Calculated properties

Compound, Space group, System, lab value, Functional, Remark, Result
Al₄GaP₃As₂, No. 8, "(010) slab, slab thickness = 7.8 Å", -, SevenNet-l3i5 (machine-learned potential), -, E_surf 0.77 J/m²
AgAuCuSn, -, "(010) slab, slab thickness of about 9 Å, indexed in the ordered cell, Ag atoms nearest the surface replaced with Ni", -, hybrid DFT (HSE06), -, calculated band gap 0.00 eV
Ir₅Rh₄, No. 139, -, -, HLE17, -, calculated band gap 0.00 eV
TiWRu₃Co₂Ni, No. 24, -, -, PET-OMat-S (machine-learned potential), -, G_Hill 107.4 GPa; E_Hill 279.2 GPa; highest Gamma-point phonon wavenumber of the calculated cell 261.8 cm^-1; ΔH_mix relative to TiWRu₃Co₃ (P4̄m2) and TiWRu₃Ni₃ (P4̄m2) -3.430 meV/atom; polycrystalline Poisson's ratio ν (Hill average) 0.300; polycrystalline longitudinal sound velocity 5.760 km/s
LiAgMn₂Zr₂S₈, No. 44, -, -, DFT (r2SCAN), not the ground state, largest local spin magnetic moment μ_spin 3.918 Bohr magnetons; ΔH_mix relative to LiMnZrS₄ (Imma) and AgMnZrS₄ (Imma) -0.214 meV/atom
SrHOI, C2/m, -, -, DFT (LDA), -, calculated largest energy gap near the Fermi level 3.480 eV; calculated energy gap between occupied and unoccupied states 3.480 eV
Co₃Pd₂CuSe₈, No. 160, "Co_Se× defect (next to 2 Co, 1 Cu and 1 Pd), 28 atoms per supercell", -, DFT (r2SCAN), -, DOS within ~0.4 eV of E_F 0.419 states/eV per atom; spin polarisation of the electronic states near the Fermi level -6.63 %; net spin magnetic moment per cell 2.442 Bohr magnetons; largest local spin magnetic moment μ_spin 2.075 Bohr magnetons
LaIrO₄, No. 14, "(001) slab, slab thickness = 3.7 Å", -, BLYP, -, calculated band gap 0.66 eV
HgB₂C₈N₈, No. 164, -, -, HSE12+SOC, -, calculated band gap 6.92 eV
RuB₂, -, "(100) slab, approximately 10 Å thick, with Ir on the outermost Ru sites", -, rVV10, -, vacuum work function 5.36 eV
In₆AlSb₇, No. 119, "Ge_In defect (site 1 of 3), 1 out of 12", -, hybrid DFT (HSE06), -, calculated energy gap between occupied and unoccupied states 0.000 eV
LaFe₃Ge₂, No. 194, "Ga_Ge defect, 1 out of 12", -, DFT (r2SCAN), -, DOS within ~0.4 eV of E_F 0.637 states/eV per atom; spin polarisation of the electronic states near the Fermi level -28.15 %; net spin magnetic moment per cell 42.54 Bohr magnetons; largest local spin magnetic moment μ_spin 2.851 Bohr magnetons
SrNi₂ZnF₈, No. 65, "O_F defect (next to 2 Ni and 1 Zn), 1 out of 32", -, r2SCAN+rVV10, -, net spin magnetic moment per cell 17 Bohr magnetons; largest local spin magnetic moment μ_spin 1.844 Bohr magnetons
Ni₃Cu₂Al, No. 164, "(0001) slab, slab thickness = 18.5 Å", -, DFT (LDA), -, vacuum work function 5.07 eV
OsSbTe, No. 14, "(010) slab, slab thickness = 9.8 Å", -, DFT (LDA), -, vacuum work function 4.77 eV
K₂CdSnS₄, No. 5, "(100) slab, slab thickness = 14.2 Å", -, r2SCAN+D3(BJ), -, calculated minimum vertical band gap 2.336 eV
ThSi2, P6/mmm, "(10-11) surface, 10.7 Å film", -, DFT (PBEsol), doubtful, DOS within ~0.2 eV of E_F 0.685 states/eV per atom
CaMnF₆, No. 12, "(100) slab, slab thickness = 11.7 Å", -, optPBE-vdW, -, VBM depth below vacuum 8.22 eV
La₂Ni₂Ga, No. 65, "(110) slab, slab thickness = 11.3 Å", -, rev-vdW-DF2, -, vacuum work function 2.80 eV
MgTi5N6, C2/m, -, -, SevenNet-0 (machine-learned potential), -, G_Hill 136.6 GPa; E_Hill 347.9 GPa; polycrystalline Poisson's ratio ν (Hill average) 0.274; polycrystalline longitudinal sound velocity 9.400 km/s; polycrystalline shear wave velocity 5.249 km/s; Debye temperature (elastic) 815.6 K
Ba₂LaFeO₆, No. 225, -, -, HLE16, not the ground state, largest local spin magnetic moment μ_spin 2.994 Bohr magnetons
LiBaInCl₆, No. 149, "Hᵢ× defect, vs. pure elements, 27 atoms/cell", -, hybrid DFT (HSE06), -, defect formation enthalpy ΔH_f 1.78 eV
CaIr₂B₂, No. 70, "(010) slab, slab thickness = 6.9 Å", -, vdW-DF-cx, doubtful: it includes the strain energy of another functional's geometry, E_surf 2.26 J/m²
ordered Ba₀.₅Ca₁.₅Ge, No. 26, "(010) slab, slab thickness = 9.0 Å", -, TM, doubtful: it includes the strain energy of another functional's geometry, E_surf 0.76 J/m²
TiCuAl, No. 187, -, -, r2SCAN+rVV10, -, DOS within ~0.2 eV of E_F 0.703 states/eV per atom; Fermi-surface average of v_F 3.280 10⁵ m/s
Ba₂CuO₃, No. 71, "Re_Cu defect, 1 out of 5", -, DFT (PBEsol), -, DOS within ~0.4 eV of E_F 0.220 states/eV per atom; spin polarisation of the electronic states near the Fermi level 23.45 %; net spin magnetic moment per cell 1.021 Bohr magnetons; largest local spin magnetic moment μ_spin 0.427 Bohr magnetons
FeCoSi, No. 189, "(101̄0) slab, slab thickness = 5.1 Å", -, DFT (PBEsol), -, E_surf 2.79 J/m²
In2Ga4PAs5, Cm, "Al substituting for In (next to 2 As and 2 P), 1 in 6", -, DFT (PBEsol), -, substitution energy E_sub -0.56 eV
paratellurite (TeO₂), -, "H_O defect, 1 out of 16", undoped TeO2 (P41212): optical gap 3.5 eV, DD-r2SCANH, doubtful, calculated largest energy gap near the Fermi level 1.933 eV
Sr₂Cu₃InSn₄, No. 115, "Li_Cu defect (5-fold site), 1 out of 12", -, DFT (r2SCAN), -, DOS within ~0.4 eV of E_F 0.316 states/eV per atom
Ga₃Al₅P₂As₆, No. 160, "In_Al defect (site 4 of 5), 1 out of 15", -, WC, doubtful: it includes the strain energy of another functional's geometry, substitution energy E_sub 0.69 eV
HgZn5Se6, R3, "neutral Hg-on-Se antisite (site 3 of 4), 24-atom cell, from the pure elements", -, DFT (r2SCAN), -, defect formation enthalpy ΔH_f 4.20 eV